Simulation summary

gaseous SiFClI, name: chlorofluoroiodosilyl radical / r²SCAN-D4//ωB97X-D3(BJ) (remark: not checked against measurements) / vertical ionization potential 8.97 eV / EA_vert 1.79 eV / adiabatic electron affinity (EA_a) 2.77 eV / anion VDE 3.40 eV
bare Ru(0001), reaction [C4H10O3P]H* + Hf(NMe2)4 → [C4H10O3P]Hf(NMe2)3* + HNMe2 (Hf(NMe2)4 = tetrakis(dimethylamido)hafnium) at a full inhibitor layer of butylphosphonic acid (bound by BuPO3H2 → PC4H10O3* + ½ H2; 5.7 per nm²), less one molecule per cell,, 1.57 nm² cell, gas at 10 Pa / transition-state theory on r²SCAN+rVV10 (remark: not checked against measurements; a chelated product may be lower; a lower path may exist; a product has no bond to the surface, and might desorb; an inhibitor lifts off the surface, over an unknown barrier; from a constrained structure, not a true saddle; the reference layer relaxed to a lower form; with estimated vibrations) / log10 of the back-reaction rate constant in s⁻¹ at 250 °C -0.7
t-HfO2 (100) slab in vacuum (P42/nmc, 3 cation layers), orientation given in the axes of a 3.6 × 3.6 × 5.2 Å cell, both faces clean / r²SCAN+rVV10 (remark: not checked against measurements; the film left that phase as it relaxed, and what it became depends on the search) / surface excess energy per unit area relative to the parent crystal, averaged over both sides 1.790 J/m^2 / energy with respect to the bulk monoclinic (P21/c) phase 1497.5 meV per cation / magnitude of the vacuum potential step across the slab 0.00 eV
cubic Mo (#229), constant hydrostatic P = −2 GPa, tension ∥ [100], other σij relaxed, σ and ε referenced to the state under P alone / RPBE (remark: not checked against measurements) / ideal tensile strength (first maximum of the true stress) 26.8 GPa / engineering strain at the peak of the tensile stress–strain curve 12.5 %
amorphous InGaZnO4, O atom (bonded to 2 In, 1 Ga and 1 Zn; to 1 In, 1 Ga and 1 Zn without the defect; 2.60 Å from the defect) at an O vacancy holding two H (charge +2; as one H on metal and a hydroxyl; the missing O was bonded to 3 In and 1 Zn; nearest metals In at 2.0 Å, In at 2.3 Å, In at 2.4 Å, Zn at 2.4 Å and Zn at 3.0 Å) / HSE06 on r²SCAN geometries (remark: such values missed their lab check; a learned potential made the glass; the sign means little, as η is near 1) / C_Q(¹⁷O) -2.53 MHz
α-Al2O3 (#167), selenium replacing oxygen, net spin moment: 0 μB for charge +6, 1 μB for charge +5 / HISS (remark: it has rearranged away from the named sites; an unsure charge correction; one vibration describes it poorly; such barriers missed their lab check, and real ones can be far lower) / height of the crossing point above the initial-state minimum in the configuration coordinate diagram, hole capture at q = +5 0.29 eV / Marcus barrier height for hole trapping at the defect with charge +5 0.30 eV
clean Si(001)-2×1, reaction As2(g) → As2* (adsorption of a growth species), 2.36 nm² cell / rev-vdW-DF2//r²SCAN+rVV10 (remark: not checked against measurements) / adsorption energy (negative values indicate binding) -3.68 eV
OH-terminated α-cristobalite SiO2(101) bearing 4.9 single Si–OH groups per square nanometer, C atom (in C2H6NSi; bonded to 2 H, N and Si) of the adsorbed product of the step O-SiH(NMe2)2* → O-SiH(NMeCH2)* + HNMe2 (earlier: SiH(NMe2)3 binds at O-H and loses NMe2 as HNMe2), surface coverage 0.61 nm⁻² / HSE06 ΔSCF on r²SCAN+rVV10 geometries (remark: its lab check passed, but had no case like this; the product may have lower forms) / EB(C 1s) (adsorbate-free surface E_vac = 0, calibrated to one experimental line) 290.75 eV
GaAs (F-43m), Mn on Ga's site at the intrinsic stacking fault on (111), charge -1 / PBEsol on rescaled r²SCAN geometries (VASP) (remark: not checked against measurements; uncertain by about 0.005 eV from the potential step across the fault) / dopant segregation energy at the site closest to the fault plane, taken from the side of the polar fault with the lower dopant energy, negative values meaning segregation is favored -0.014 eV
a-Si3N4 with 4.3 NH2/nm² and 4.3 NH/nm², reaction Ge2H6 → Ge2H5* + H* (with the H going to the surface's N, opening one of the surface's Si-N bonds), supercell area 1.16 nm², p_gas = 10 Pa / transition-state theory on rev-vdW-DF2//r²SCAN+rVV10 (remark: this method missed its lab check on sticking probabilities; its edge-sharing tetrahedra may be unusually reactive; one patch of a glass that a learned potential made; the product can fall back, so it assumes a further step that takes 1 s; the slab has a lower form; with estimated vibrations) / log10(net TOF / s⁻¹) at 150 °C, without competing reactions -11.8 / log10(net TOF / s⁻¹) at 250 °C, without competing reactions -11.9 / log10(net TOF / s⁻¹) at 350 °C, without competing reactions -12.0 / log10(net TOF / s⁻¹) at 450 °C, without competing reactions -12.0
gaseous Ti(O)H2⁻, doublet, anion of: dihydridooxotitanium / ωB97X-D3(BJ) / harmonic vibrational wavenumber (mode 1 of 6, in increasing order) 286 cm⁻¹ / harmonic vibrational wavenumber (mode 2 of 6, in increasing order) 461 cm⁻¹ / harmonic vibrational wavenumber (mode 3 of 6, in increasing order) 560 cm⁻¹ / harmonic vibrational wavenumber (mode 4 of 6, in increasing order) 999 cm⁻¹ / harmonic vibrational wavenumber (mode 5 of 6, in increasing order) 1332 cm⁻¹ / harmonic vibrational wavenumber (mode 6 of 6, in increasing order) 1333 cm⁻¹
substitutional hydrogen on an oxygen site, H_O, in amorphous indium gallium zinc oxide (In:Ga:Zn = 4:1:1), Fermi level at the CB minimum, reservoirs ½O2 and ½H2 / r2SCAN (remark: a learned potential made the glass; not checked against measurements; some of its traps are shallow in r2SCAN, and may ionise in a larger cell) / root-mean-square deviation of the formation energy from its site average, charge -1 0.44 eV
dissociation of AlBrI2 into AlI2 and Br in the gas phase / ωB97M-V//ωB97X-D3(BJ) (remark: not checked against measurements) / D_0 4.10 eV
the reaction SiH2* → SiH* + H* on Si-terminated tetragonal WSi2(112) / rev-vdW-DF2 (remark: this method missed its lab check; the barrier may be too low, as DFT didn't follow the whole path) / Ea from the adsorbed reactant 0.56 eV
SiHI3_ads → SiHI2_ads + I_ads on silicon-terminated CoSi2(111) / rev-vdW-DF2 (remark: not checked against measurements) / reaction energy for separately adsorbed reactants and products -1.40 eV
gaseous YBr2(NH2), name: amidodibromoyttrium / binary-encounter-Bethe (BEB) theory on Hartree-Fock orbitals with an ωB97M-V threshold (remark: not checked against measurements; Hartree-Fock's electronic state may differ from DFT's) / total electron ionization cross section at 10 eV 0.0130 Å² / total electron ionization cross section at 12 eV 0.752 Å² / total electron ionization cross section at 15 eV 3.40 Å² / total electron ionization cross section at 20 eV 7.15 Å² / total electron ionization cross section at 30 eV 11.4 Å² / total electron ionization cross section at 50 eV 14.4 Å²
Mo self-diffusion along the coincidence interface of Mo(110) with Ti-terminated TiN(111), 14:13 heterointerface supercell, azimuthal angle 0.8°, misfit strain of 0.2% and -2.7% accommodated in TiN / RPBE (remark: the same calculation in r2SCAN missed its lab check; an idealized interface) / vacancy migration barrier along [-111] (Mo vacancy) 0.90 eV / vacancy migration barrier along [1-12] (Mo vacancy) 0.90 eV / energy barrier for migration of molybdenum self-interstitials parallel to [-111] 0.31 eV / energy barrier for migration of molybdenum self-interstitials parallel to [1-12] 0.31 eV
ZrSiO4 (I41/amd), Au on Si's site / DD-RSH-CAM / r_min(Au–O), charge state q = -2 1.91 angstrom / Au off-site displacement, q = -2 0.69 angstrom / r_min(Au–O), charge state q = -3 1.93 angstrom / Au off-site displacement, q = -3 0.87 angstrom
O atom in an interstitial site at the Σ9 (221) symmetric tilt grain boundary with tilt axis [1-10] in CsCl-type RuAl, one segregated atom for every 0.80 nm² of boundary / PBEsol (remark: not checked against measurements) / ground-state-site segregation energy from an interstitial site in bulk RuAl (negative if energetically favourable) -1.31 eV